According to optB88-vdW, Na4SrTe2F2 [P4/mmm] (at 1 GPa) has a calculated energy band gap of 0.19 eV.

According to MS1, trigonal Cd2Pb3SnS6 [P3m1, #156] has a calculated energy band gap of 0.70 eV.

According to r2SCAN, rhombohedral Ta8Co3NiAl12 [R-3m, #166] (at 7.5 GPa) has a calculated energy band gap of 0.00 eV.

At the MS-PBEl level, monoclinic Rh3ReAs4 [Pm, #6] shows a calculated energy band gap of 0.00 eV.

According to PBEsol, NaScTa2O6 [Fm-3m] has a calculated energy band gap of 0.00 eV.

At the r2SCAN level, Mn23B6 [Fm-3m] (at 1.5 GPa) (remark: doubtful) shows a calculated energy band gap of 0.00 eV.

At the PBEsol+DMFT level, orthorhombic V3ReS6Se2 [Imm2, #44] shows a calculated energy band gap of 0.00 eV.

At the DD-r2SCANH level, rhombohedral CsBiSSe [R3m, #160] shows a calculated energy band gap of 2.03 eV.

At the HSE06 level, MgZnGa2Al2O8 [Imm2] (-1.5% biaxial strain in the (001) plane, other dimensions held) shows a calculated energy band gap of 5.69 eV.

At the HSE06 level, tetragonal V2Sn [I4/mmm, #139] shows a calculated energy band gap of 0.00 eV.

According to HSE06+D3, monoclinic ZrSe3 [P21/m, #11] (+1.5% shear strain between [010] and [100]) has a calculated energy band gap of 1.08 eV. Experimentally, unstrained ZrSe3 (ZrSe3 type, P21/m) has an optical gap of 1.25 eV.

At the LDA level, InAlCl6 [C2] (+0.5% uniaxial strain along [100]) shows a calculated energy band gap of 3.54 eV.

According to LDA, orthorhombic Li2BeSiTe4 [Fmm2, #42] has a calculated energy band gap of 0.64 eV.

According to DD-r2SCANH, Ge4Se3Te [Pm] (+1.6% uniaxial strain along [010]) has a calculated energy band gap of 0.99 eV.

At the optB88-vdW level, monoclinic PbSi6CGe6 [Cm, #8] (+1% biaxial strain in the (001) plane, other dimensions held) shows a calculated energy band gap of 0.00 eV.

According to WC, rhombohedral Ir4P4Se3S [R3, #146] has a calculated energy band gap of 1.46 eV.